[binary-encounter-Bethe (BEB) theory on G0W0 levels//ωB97X-D3(BJ)] gaseous GeMe3(SiH3), name: trimethyl(silyl)germane (remark: not checked against measurements): electron-impact total ionization cross section (TICS) at 70 eV = 18.3 Å², electron-impact total ionization cross section (TICS) at 100 eV = 17.2 Å², electron-impact total ionization cross section (TICS) at 200 eV = 13.0 Å², electron-impact total ionization cross section (TICS) at 500 eV = 7.34 Å², electron-impact total ionization cross section (TICS) at 1000 eV = 4.37 Å²
[binary-encounter-Bethe (BEB) theory on G0W0 levels//ωB97X-D3(BJ)] gaseous SiClBrI2, name: bromochlorodiiodosilane (remark: not checked against measurements): electron-impact total ionization cross section (TICS) at 70 eV = 20.9 Å², electron-impact total ionization cross section (TICS) at 100 eV = 19.3 Å², electron-impact total ionization cross section (TICS) at 200 eV = 14.1 Å², electron-impact total ionization cross section (TICS) at 500 eV = 7.79 Å², electron-impact total ionization cross section (TICS) at 1000 eV = 4.60 Å²
[binary-encounter-Bethe (BEB) theory on G0W0 levels//ωB97X-D3(BJ)] gaseous ReCl4, name: rhenium tetrachloride (remark: not checked against measurements): electron-impact total ionization cross section (TICS) at 70 eV = 18.9 Å², electron-impact total ionization cross section (TICS) at 100 eV = 18.1 Å², electron-impact total ionization cross section (TICS) at 200 eV = 14.0 Å², electron-impact total ionization cross section (TICS) at 500 eV = 8.08 Å², electron-impact total ionization cross section (TICS) at 1000 eV = 4.86 Å²
[binary-encounter-Bethe (BEB) theory on G0W0 levels//ωB97X-D3(BJ)] gaseous ZnEt2(SMe2), name: (dimethyl sulfide)diethylzinc (remark: not checked against measurements): electron-impact total ionization cross section (TICS) at 70 eV = 25.4 Å², electron-impact total ionization cross section (TICS) at 100 eV = 24.8 Å², electron-impact total ionization cross section (TICS) at 200 eV = 20.1 Å², electron-impact total ionization cross section (TICS) at 500 eV = 12.2 Å², electron-impact total ionization cross section (TICS) at 1000 eV = 7.51 Å²
[binary-encounter-Bethe (BEB) theory on G0W0 levels//ωB97X-D3(BJ)] gaseous BPhCl2, name: dichloro(phenyl)borane (remark: not checked against measurements): electron-impact total ionization cross section (TICS) at 70 eV = 22.1 Å², electron-impact total ionization cross section (TICS) at 100 eV = 21.3 Å², electron-impact total ionization cross section (TICS) at 200 eV = 16.6 Å², electron-impact total ionization cross section (TICS) at 500 eV = 9.63 Å², electron-impact total ionization cross section (TICS) at 1000 eV = 5.80 Å²
[binary-encounter-Bethe (BEB) theory on G0W0 levels//ωB97X-D3(BJ)] gaseous GeCl3(NiPr2), name: trichloro(diisopropylamino)germane (remark: not checked against measurements): electron-impact total ionization cross section (TICS) at 70 eV = 32.6 Å², electron-impact total ionization cross section (TICS) at 100 eV = 31.4 Å², electron-impact total ionization cross section (TICS) at 200 eV = 24.5 Å², electron-impact total ionization cross section (TICS) at 500 eV = 14.1 Å², electron-impact total ionization cross section (TICS) at 1000 eV = 8.51 Å²
[binary-encounter-Bethe (BEB) theory on G0W0 levels//ωB97X-D3(BJ)] gaseous Ge(SH)4, name: tetrakis(sulfanyl)germane (remark: not checked against measurements): electron-impact total ionization cross section (TICS) at 70 eV = 20.2 Å², electron-impact total ionization cross section (TICS) at 100 eV = 18.7 Å², electron-impact total ionization cross section (TICS) at 200 eV = 13.8 Å², electron-impact total ionization cross section (TICS) at 500 eV = 7.65 Å², electron-impact total ionization cross section (TICS) at 1000 eV = 4.53 Å²
[binary-encounter-Bethe (BEB) theory on G0W0 levels//ωB97X-D3(BJ)] gaseous Rh(SiH3)(CO)4, name: tetracarbonyl(silyl)rhodium (remark: not checked against measurements): electron-impact total ionization cross section (TICS) at 70 eV = 21.6 Å², electron-impact total ionization cross section (TICS) at 100 eV = 21.6 Å², electron-impact total ionization cross section (TICS) at 200 eV = 18.0 Å², electron-impact total ionization cross section (TICS) at 500 eV = 11.0 Å², electron-impact total ionization cross section (TICS) at 1000 eV = 6.76 Å²
[binary-encounter-Bethe (BEB) theory on G0W0 levels//ωB97X-D3(BJ)] gaseous GaMe(CF3), name: methyl(trifluoromethyl)gallium (remark: not checked against measurements): electron-impact total ionization cross section (TICS) at 70 eV = 11.0 Å², electron-impact total ionization cross section (TICS) at 100 eV = 11.3 Å², electron-impact total ionization cross section (TICS) at 200 eV = 9.95 Å², electron-impact total ionization cross section (TICS) at 500 eV = 6.48 Å², electron-impact total ionization cross section (TICS) at 1000 eV = 4.14 Å²
[binary-encounter-Bethe (BEB) theory on G0W0 levels//ωB97X-D3(BJ)] gaseous LaCl2(NHtBu), name: (tert-butylamido)dichlorolanthanum (remark: not checked against measurements): electron-impact total ionization cross section (TICS) at 70 eV = 27.0 Å², electron-impact total ionization cross section (TICS) at 100 eV = 25.9 Å², electron-impact total ionization cross section (TICS) at 200 eV = 20.1 Å², electron-impact total ionization cross section (TICS) at 500 eV = 11.6 Å², electron-impact total ionization cross section (TICS) at 1000 eV = 6.97 Å²
[binary-encounter-Bethe (BEB) theory on G0W0 levels//ωB97X-D3(BJ)] gaseous GaMe2(GeH3), name: (germyl)dimethylgallium (remark: not checked against measurements): electron-impact total ionization cross section (TICS) at 70 eV = 14.9 Å², electron-impact total ionization cross section (TICS) at 100 eV = 14.1 Å², electron-impact total ionization cross section (TICS) at 200 eV = 11.0 Å², electron-impact total ionization cross section (TICS) at 500 eV = 6.49 Å², electron-impact total ionization cross section (TICS) at 1000 eV = 3.99 Å²
[binary-encounter-Bethe (BEB) theory on G0W0 levels//ωB97X-D3(BJ)] gaseous NiF(dmamp), name: (1-dimethylamino-2-methyl-2-propoxo)fluoronickel (remark: not checked against measurements): electron-impact total ionization cross section (TICS) at 70 eV = 24.1 Å², electron-impact total ionization cross section (TICS) at 100 eV = 24.5 Å², electron-impact total ionization cross section (TICS) at 200 eV = 20.9 Å², electron-impact total ionization cross section (TICS) at 500 eV = 13.1 Å², electron-impact total ionization cross section (TICS) at 1000 eV = 8.21 Å²
[binary-encounter-Bethe (BEB) theory on G0W0 levels//ωB97X-D3(BJ)] gaseous Co(EtCp)(OH), name: (ethylcyclopentadienyl)(hydroxo)cobalt (remark: not checked against measurements): electron-impact total ionization cross section (TICS) at 70 eV = 22.4 Å², electron-impact total ionization cross section (TICS) at 100 eV = 22.4 Å², electron-impact total ionization cross section (TICS) at 200 eV = 18.7 Å², electron-impact total ionization cross section (TICS) at 500 eV = 11.5 Å², electron-impact total ionization cross section (TICS) at 1000 eV = 7.12 Å²
[binary-encounter-Bethe (BEB) theory on G0W0 levels//ωB97X-D3(BJ)] gaseous MoOBr3, name: tribromooxomolybdenum (remark: not checked against measurements): electron-impact total ionization cross section (TICS) at 70 eV = 18.4 Å², electron-impact total ionization cross section (TICS) at 100 eV = 17.6 Å², electron-impact total ionization cross section (TICS) at 200 eV = 13.6 Å², electron-impact total ionization cross section (TICS) at 500 eV = 7.83 Å², electron-impact total ionization cross section (TICS) at 1000 eV = 4.71 Å²
[binary-encounter-Bethe (BEB) theory on G0W0 levels//ωB97X-D3(BJ)] gaseous CMe, name: methylcarbon (remark: not checked against measurements): electron-impact total ionization cross section (TICS) at 70 eV = 5.26 Å², electron-impact total ionization cross section (TICS) at 100 eV = 5.09 Å², electron-impact total ionization cross section (TICS) at 200 eV = 3.99 Å², electron-impact total ionization cross section (TICS) at 500 eV = 2.32 Å², electron-impact total ionization cross section (TICS) at 1000 eV = 1.40 Å²
[binary-encounter-Bethe (BEB) theory on G0W0 levels//ωB97X-D3(BJ)] gaseous SiMe3I, name: iodotrimethylsilane (remark: not checked against measurements): electron-impact total ionization cross section (TICS) at 70 eV = 18.6 Å², electron-impact total ionization cross section (TICS) at 100 eV = 17.4 Å², electron-impact total ionization cross section (TICS) at 200 eV = 13.1 Å², electron-impact total ionization cross section (TICS) at 500 eV = 7.37 Å², electron-impact total ionization cross section (TICS) at 1000 eV = 4.39 Å²
[binary-encounter-Bethe (BEB) theory on Hartree-Fock orbitals with an ωB97M-V threshold] gaseous TeH(NHtBu), name: (tert-butylamido)hydridotellurium (remark: not checked against measurements): electron-impact total ionization cross section (TICS) at 70 eV = 18.0 Å², electron-impact total ionization cross section (TICS) at 100 eV = 17.3 Å², electron-impact total ionization cross section (TICS) at 200 eV = 13.4 Å², electron-impact total ionization cross section (TICS) at 500 eV = 7.71 Å², electron-impact total ionization cross section (TICS) at 1000 eV = 4.64 Å²
[binary-encounter-Bethe (BEB) theory on G0W0 levels//ωB97X-D3(BJ)] gaseous Ti(OtBu)4, name: tetrakis(tert-butoxo)titanium (remark: not checked against measurements): electron-impact total ionization cross section (TICS) at 70 eV = 58.2 Å², electron-impact total ionization cross section (TICS) at 100 eV = 57.0 Å², electron-impact total ionization cross section (TICS) at 200 eV = 45.7 Å², electron-impact total ionization cross section (TICS) at 500 eV = 27.0 Å², electron-impact total ionization cross section (TICS) at 1000 eV = 16.4 Å²
[binary-encounter-Bethe (BEB) theory on G0W0 levels//ωB97X-D3(BJ)] gaseous ZnMeI, name: iodo(methyl)zinc (remark: not checked against measurements): electron-impact total ionization cross section (TICS) at 70 eV = 11.7 Å², electron-impact total ionization cross section (TICS) at 100 eV = 11.1 Å², electron-impact total ionization cross section (TICS) at 200 eV = 8.78 Å², electron-impact total ionization cross section (TICS) at 500 eV = 5.34 Å², electron-impact total ionization cross section (TICS) at 1000 eV = 3.34 Å²
[binary-encounter-Bethe (BEB) theory on G0W0 levels//ωB97X-D3(BJ)] gaseous SnH(OH)2, name: hydridodihydroxotin (remark: not checked against measurements): electron-impact total ionization cross section (TICS) at 70 eV = 8.42 Å², electron-impact total ionization cross section (TICS) at 100 eV = 8.26 Å², electron-impact total ionization cross section (TICS) at 200 eV = 6.67 Å², electron-impact total ionization cross section (TICS) at 500 eV = 3.97 Å², electron-impact total ionization cross section (TICS) at 1000 eV = 2.42 Å²
[binary-encounter-Bethe (BEB) theory on G0W0 levels//ωB97X-D3(BJ)] gaseous TiI2, name: titanium diiodide (remark: not checked against measurements): electron-impact total ionization cross section (TICS) at 70 eV = 14.9 Å², electron-impact total ionization cross section (TICS) at 100 eV = 13.7 Å², electron-impact total ionization cross section (TICS) at 200 eV = 10.1 Å², electron-impact total ionization cross section (TICS) at 500 eV = 5.66 Å², electron-impact total ionization cross section (TICS) at 1000 eV = 3.37 Å²
[binary-encounter-Bethe (BEB) theory on G0W0 levels//ωB97X-D3(BJ)] gaseous ZnMe2(NHMe2), name: (dimethylamine)dimethylzinc (remark: not checked against measurements): electron-impact total ionization cross section (TICS) at 70 eV = 18.4 Å², electron-impact total ionization cross section (TICS) at 100 eV = 18.1 Å², electron-impact total ionization cross section (TICS) at 200 eV = 14.9 Å², electron-impact total ionization cross section (TICS) at 500 eV = 9.22 Å², electron-impact total ionization cross section (TICS) at 1000 eV = 5.75 Å²
[binary-encounter-Bethe (BEB) theory on G0W0 levels//ωB97X-D3(BJ)] gaseous IO, name: iodine monoxide (remark: not checked against measurements): electron-impact total ionization cross section (TICS) at 70 eV = 6.41 Å², electron-impact total ionization cross section (TICS) at 100 eV = 6.18 Å², electron-impact total ionization cross section (TICS) at 200 eV = 4.86 Å², electron-impact total ionization cross section (TICS) at 500 eV = 2.83 Å², electron-impact total ionization cross section (TICS) at 1000 eV = 1.71 Å²
[binary-encounter-Bethe (BEB) theory on G0W0 levels//ωB97X-D3(BJ)] gaseous SnEtCl, name: chloro(ethyl)tin (remark: not checked against measurements): electron-impact total ionization cross section (TICS) at 70 eV = 14.3 Å², electron-impact total ionization cross section (TICS) at 100 eV = 13.4 Å², electron-impact total ionization cross section (TICS) at 200 eV = 10.1 Å², electron-impact total ionization cross section (TICS) at 500 eV = 5.67 Å², electron-impact total ionization cross section (TICS) at 1000 eV = 3.38 Å²
[binary-encounter-Bethe (BEB) theory on G0W0 levels//ωB97X-D3(BJ)] gaseous GaH2(NHtBu), name: (tert-butylamido)dihydridogallium (remark: not checked against measurements): electron-impact total ionization cross section (TICS) at 70 eV = 18.1 Å², electron-impact total ionization cross section (TICS) at 100 eV = 17.6 Å², electron-impact total ionization cross section (TICS) at 200 eV = 14.1 Å², electron-impact total ionization cross section (TICS) at 500 eV = 8.50 Å², electron-impact total ionization cross section (TICS) at 1000 eV = 5.25 Å²
[binary-encounter-Bethe (BEB) theory on G0W0 levels//ωB97X-D3(BJ)] gaseous InI2, name: indium diiodide (remark: not checked against measurements): electron-impact total ionization cross section (TICS) at 70 eV = 15.4 Å², electron-impact total ionization cross section (TICS) at 100 eV = 14.2 Å², electron-impact total ionization cross section (TICS) at 200 eV = 10.6 Å², electron-impact total ionization cross section (TICS) at 500 eV = 6.02 Å², electron-impact total ionization cross section (TICS) at 1000 eV = 3.62 Å²
[binary-encounter-Bethe (BEB) theory on G0W0 levels//ωB97X-D3(BJ)] gaseous SiHClI2, name: chlorodiiodosilane (remark: not checked against measurements): electron-impact total ionization cross section (TICS) at 70 eV = 17.4 Å², electron-impact total ionization cross section (TICS) at 100 eV = 16.0 Å², electron-impact total ionization cross section (TICS) at 200 eV = 11.7 Å², electron-impact total ionization cross section (TICS) at 500 eV = 6.41 Å², electron-impact total ionization cross section (TICS) at 1000 eV = 3.78 Å²
[binary-encounter-Bethe (BEB) theory on G0W0 levels//ωB97X-D3(BJ)] gaseous InMe2Ph, name: dimethyl(phenyl)indium (remark: not checked against measurements): electron-impact total ionization cross section (TICS) at 70 eV = 25.7 Å², electron-impact total ionization cross section (TICS) at 100 eV = 24.8 Å², electron-impact total ionization cross section (TICS) at 200 eV = 19.6 Å², electron-impact total ionization cross section (TICS) at 500 eV = 11.6 Å², electron-impact total ionization cross section (TICS) at 1000 eV = 7.05 Å²
[binary-encounter-Bethe (BEB) theory on G0W0 levels//ωB97X-D3(BJ)] gaseous Si(tBu)F2, name: (tert-butyl)difluorosilicon (remark: not checked against measurements): electron-impact total ionization cross section (TICS) at 70 eV = 16.1 Å², electron-impact total ionization cross section (TICS) at 100 eV = 16.0 Å², electron-impact total ionization cross section (TICS) at 200 eV = 13.1 Å², electron-impact total ionization cross section (TICS) at 500 eV = 7.87 Å², electron-impact total ionization cross section (TICS) at 1000 eV = 4.82 Å²
[binary-encounter-Bethe (BEB) theory on Hartree-Fock orbitals with an ωB97M-V threshold] gaseous Mg(EtCp)(NH2), name: amido(ethylcyclopentadienyl)magnesium (remark: not checked against measurements): electron-impact total ionization cross section (TICS) at 70 eV = 21.0 Å², electron-impact total ionization cross section (TICS) at 100 eV = 20.3 Å², electron-impact total ionization cross section (TICS) at 200 eV = 16.0 Å², electron-impact total ionization cross section (TICS) at 500 eV = 9.29 Å², electron-impact total ionization cross section (TICS) at 1000 eV = 5.61 Å²
[binary-encounter-Bethe (BEB) theory on G0W0 levels//ωB97X-D3(BJ)] gaseous HSCH2CH2SH, name: 1,2-ethanedithiol (remark: not checked against measurements): electron-impact total ionization cross section (TICS) at 70 eV = 14.1 Å², electron-impact total ionization cross section (TICS) at 100 eV = 13.4 Å², electron-impact total ionization cross section (TICS) at 200 eV = 10.2 Å², electron-impact total ionization cross section (TICS) at 500 eV = 5.75 Å², electron-impact total ionization cross section (TICS) at 1000 eV = 3.43 Å²
[binary-encounter-Bethe (BEB) theory on G0W0 levels//ωB97X-D3(BJ)] gaseous C6H6, name: benzene (remark: not checked against measurements): electron-impact total ionization cross section (TICS) at 70 eV = 14.2 Å², electron-impact total ionization cross section (TICS) at 100 eV = 13.8 Å², electron-impact total ionization cross section (TICS) at 200 eV = 10.8 Å², electron-impact total ionization cross section (TICS) at 500 eV = 6.30 Å², electron-impact total ionization cross section (TICS) at 1000 eV = 3.81 Å²